Calculated properties

MS0 predicts that Ti2N2O (Cmc2_1, no. 36) (remark: doubtful) has a directional harmonic mean hole mass ⟨1/mh*⟩⁻¹ of 1.948 m_e. LAK predicts that Al4BSb5 (I-4m2, no. 119) has a directional harmonic mean hole mass ⟨1/mh*⟩⁻¹ of 0.183 m_e. revTPSS predicts that Cd2Be3S5 (I-4m2, no. 119) has a directional harmonic mean hole mass ⟨1/mh*⟩⁻¹ of 0.488 m_e. optB88-vdW predicts that Ga3Al3Sb2PAs3 (Cm, no. 8) has a directional harmonic mean hole mass ⟨1/mh*⟩⁻¹ of 0.163 m_e. PBEsol+D3 gives C6H8N2O2 (P2_1/c, no. 14) a directional harmonic mean hole mass ⟨1/mh*⟩⁻¹ of 2.345 m_e. r2SCAN+D3(BJ) gives C5H5FIN (P2_1/m, no. 11) (remark: doubtful) a directional harmonic mean hole mass ⟨1/mh*⟩⁻¹ of 2.282 m_e. r2SCAN gives AgGaS2 (P3m1, no. 156) (+1.5% uniaxial deformation along [11-20]) (remark: doubtful) a directional harmonic mean hole mass ⟨1/mh*⟩⁻¹ of 0.571 m_e. LDA gives C10H4N2S2 (P-1) (remark: doubtful) a directional harmonic mean hole mass ⟨1/mh*⟩⁻¹ of 2.186 m_e. rVV10 predicts that C5H8O3S2 (P2_1/c, no. 14) (remark: doubtful) has a directional harmonic mean hole mass ⟨1/mh*⟩⁻¹ of 3.808 m_e. r2SCAN gives Ag3Cd2SbO6 (C2/m, no. 12) (remark: doubtful) a directional harmonic mean hole mass ⟨1/mh*⟩⁻¹ of 3.097 m_e. PBEsol predicts that Cs3VO4 (Imm2, no. 44) (remark: doubtful) has a directional harmonic mean hole mass ⟨1/mh*⟩⁻¹ of 3.989 m_e. r2SCAN+D3(BJ) predicts that beta-KrF2 (at 3 GPa) has a directional harmonic mean hole mass ⟨1/mh*⟩⁻¹ of 1.714 m_e. PBEsol gives GeSe2 (I-42d, no. 122) (at 4 GPa) a directional harmonic mean hole mass ⟨1/mh*⟩⁻¹ of 0.256 m_e. r2SCAN gives Cd2HgBeTe4 (Cm, no. 8) a directional harmonic mean hole mass ⟨1/mh*⟩⁻¹ of 0.205 m_e. r2SCAN+rVV10 gives Mg2MnCl6 (C2/m, no. 12) (ferromagnetic order) (remark: doubtful) a directional harmonic mean hole mass ⟨1/mh*⟩⁻¹ of 1.519 m_e. r2SCAN gives Mg2AgBr5 (Cmcm) (remark: doubtful) a directional harmonic mean hole mass ⟨1/mh*⟩⁻¹ of 1.392 m_e. r2SCAN gives ilmenite-type ZnGeO3 (R-3, no. 148) a directional harmonic mean hole mass ⟨1/mh*⟩⁻¹ of 2.126 m_e. PBEsol gives Cs4Ca2Cl4IBr3 (Amm2, no. 38) (-1% uniaxial deformation along [010]) (remark: doubtful) a directional harmonic mean hole mass ⟨1/mh*⟩⁻¹ of 1.615 m_e. PBEsol gives Hf2ZrNi4As4 (I-42m) a directional harmonic mean hole mass ⟨1/mh*⟩⁻¹ of 0.563 m_e. LDA gives SnBrI (Pnma) (+1.5% biaxial strain in the (001) plane, other dimensions held) a directional harmonic mean hole mass ⟨1/mh*⟩⁻¹ of 0.598 m_e. mBJ gives CsIO3 (R3m) (-2.4% biaxial strain in the (0001) plane) a directional harmonic mean hole mass ⟨1/mh*⟩⁻¹ of 0.901 m_e. MS-PBEl predicts that Ba2BiSb3O8 (Cm) (remark: doubtful) has a directional harmonic mean hole mass ⟨1/mh*⟩⁻¹ of 1.625 m_e. PBEsol predicts that In2ScB2N5 (Cm, no. 8) (remark: doubtful) has a directional harmonic mean hole mass ⟨1/mh*⟩⁻¹ of 1.262 m_e. r2SCAN+D3(BJ) predicts that C6H6O4 (P2_1, no. 4) (at 2 GPa) has a directional harmonic mean hole mass ⟨1/mh*⟩⁻¹ of 2.760 m_e.